Formula & Case & Method & Remark & Shortest Al-Mo distance from the solute [Å] & Shortest Al-Ti distance from the solute [Å] & Shortest Al-N distance from the solute [Å] & Atoms-in-molecules (AIM) charge of the Al solute atom [e] & Atomic volume of the Al solute (Voronoi) [Å^3] \\
\hline
Al at the coincidence-site interface joining Mo(001) to TiN(001) & lowest-energy site, one solute atom per 0.79 nm², 8:9 surface unit cell match, twist angle 45°, TiN strain -0.7% and -0.7% & r²SCAN & an idealized interface, with no sites tried inside the TiN & 2.62 & 2.68 & 3.52 & 0.71 & 15.1 \\